Computed values

H-covered Si0.5Ge0.5(001)-2×1, reaction H* + H* → H2(g) (recombinative desorption) at neighbouring atoms of two dimers in one row (Si-H and Si-H), 2.46 nm² cell
functional: r²SCAN+rVV10
remark: one random arrangement of the alloy
ZPE correction to Ea: -0.10 eV
ΔZPE of reaction (to separated products): -0.16 eV

clean monoclinic ZrO2(-111) surface, 1.33 nm² slab cell
functional: r²SCAN+rVV10
HOMO level of the slab's upper half relative to vacuum: -6.86 eV
E_LUMO − E_vac for the upper half of the slab: -2.73 eV

alpha-AlF3 in R-3c, Zn dopant on an Al site (Zn(Al))
functional: HSE06
nearest-neighbour distance dNN of Zn (neighbour: F), charge +1: 1.88 Å
Zn dopant offset from the lattice site at q = +1: 0.00 Å
nearest-neighbour distance dNN of Zn (neighbour: F), charge 0: 1.87 Å
Zn dopant offset from the lattice site at q = 0: 0.00 Å
nearest-neighbour distance dNN of Zn (neighbour: F), charge -1: 1.98 Å
Zn dopant offset from the lattice site at q = -1: 0.00 Å

amorphous In-Ga-Zn oxide (In:Ga:Zn = 1:1:2), O atom (bonded to 2 In, 1 Ga and 1 Zn; 3.15 Å from the defect) at an O vacancy (charge +2; the missing O was bonded to 1 In, 1 Ga and 2 Zn; nearest metals Zn at 1.7 Å, In at 2.3 Å, Ga at 2.5 Å, Zn at 3.1 Å and Zn at 3.3 Å)
functional: r2SCAN
remark: not checked against measurements; a learned potential made the glass; includes a lasting rearrangement of the glass; without the cell's charged background, about 0.2 eV higher per unit of positive charge; with the core hole its sign may differ
O 1s binding energy shift without final-state effects, relative to the O average in the defect-free film: -0.08 eV
initial-state O 1s core-level shift (CLS) from the same atom's binding energy in the pristine structure: 0.51 eV

TiN(001)/a-Ta2O5/TiN(001) sandwich structure with 5.2 additional oxygen atoms per square nanometre, interface-2
functional: PBEsol
remark: one small model of the interface; the same calculation in HSE06 failed its lab check
oxide conduction band minimum relative to the Fermi level: 1.45 eV

otherwise H-covered Si(001)-2×1, band of the Ge-O stretch of OH bonded to Ge (one mode per cell) at the reacting site after the step H2O(g) → OH* + H* (at the two atoms of one dimer (bare Ge and bare Ge)), 2.4 nm² cell
functional: PBEsol
remark: not checked against measurements; the product may have lower forms; rough, from few k-points
infrared band strength per cell, summed over the two in-plane axes: 35 km/mol

Al in Fm-3m, interstitial O
functional: LAK + defect scattering theory
residual resistivity increase per at.% of defects, dilute limit: 3.23 μΩ cm per at.%

wurtzite BeO, Be vacancy, q = -2, defect density 1×10²⁰ cm⁻³, RTA at 300 K, without phonon-carrier scattering
functional: PBEsol (partly with r²SCAN force constants) + T-matrix and Boltzmann transport
remark: the same calculation in r2SCAN missed its lab check on dopants that give free carriers; the defect's scattering is probably a little low; a lower structure may have been missed; this charge state may not be the stable one
frequency below which phonons contribute 50% of κL: 6.9 THz
mean free path below which phonons carry 50% of the heat: 72 nm

paratellurite (TeO2), Cr dopant on a Te site (Cr(Te))
functional: G0W0 from r²SCAN + r²SCAN relaxation energies
remark: less sure for a partly filled d or f shell; the host's gap may be too narrow; not converged with the cell's size; not checked against measurements
charge-state transition level (+2/+1) referenced to the VBM: 1.25 eV

aluminum at the Σ5 (310)[001] symmetric tilt grain boundary in fcc rhodium, 1 solute atom per 0.91 nm²
functional: PBEsol
remark: only its sign in r2SCAN was checked against measurements
Rice-Wang strengthening energy per solute atom (positive = strengthening, negative = embrittling), solute in its most stable site on either fracture surface: -0.33 eV

dissociative electron capture by gaseous GaCl(NH3) to form atomic chlorine and Ga(NH3)⁻ (a loose cluster of fragments)
functional: r²SCAN-D4//ωB97X-D3(BJ)
remark: not checked against measurements
thermochemical threshold at 0 K: 4.58 eV

3C-SiC, Fe interstitial (Fe(i)), defect charge of +2
functional: r2SCAN
distance between Fe and its 4 nearest Si neighbours: 2.09 Å
longitudinal force constant ΦL(Fe–Si) for the 4 Si atoms nearest to Fe: 14.3 eV/Å²
distance between Fe and its 6 nearest C neighbours: 2.16 Å
longitudinal force constant ΦL(Fe–C) for the 6 C atoms nearest to Fe: 4.8 eV/Å²

Ca replacing Al at the 180° (10-10) DW in wurtzite-phase AlN, zigzag inversion domain boundary (IDB*), charge state q = -1, one defect per 185 Å² of wall, planar wall motion
functional: r²SCAN+rVV10
remark: not checked against measurements; uncorrected for its images' field, which can attract the wall
migration barrier for the domain-wall step through the defect, easier direction: 5.863 eV
barrier to the wall stepping through the defect in the less favourable direction: 6.192 eV
maximum cumulative energy rise as the domain wall passes the defect, easier direction: 6.180 eV
highest overall energy barrier for domain-wall motion past the defect in the harder direction: 6.192 eV

a-Al2O3 (7.2 OH/nm²), reaction O-H* + MoO2Cl2 → O-MoO2Cl* + HCl at a full inhibitor layer of phenol (bound by phenol + OH* → C6H5O* + H2O; 3.6 per nm²), in-plane cell area 1.11 nm²
functional: optB88-vdW//r²SCAN+rVV10
remark: not checked against measurements; one patch of a glass that a learned potential made; the separated products may be too high; the slab has a lower form
energy of the separated products relative to the separated reactants: -0.22 eV

ZrO2:(Gd,F) in the polar Pca2₁ phase, 6.25% cation-site Gd and 3.12% anion-site F, fully relaxed, one Zr30Gd2O62F2 SQS, lowest unconstrained polarization switching pathway found for 32 f.u.
functional: r2SCAN
remark: not checked against measurements
activation barrier for ferroelectric switching: 34.8 meV per formula unit

clean Ru(0001) single-crystal surface, ordered monolayer of the carboxylic acid C7H6O2 (R-COOH → RCOO* + ½ H2, R = phenyl), surface density 3.17 molecules per nm², 1 in each cell
functional: rev-vdW-DF2
remark: this kind of calculation missed its lab check; such tilts were far too large
inclination of the molecular tails to the surface normal: 1 deg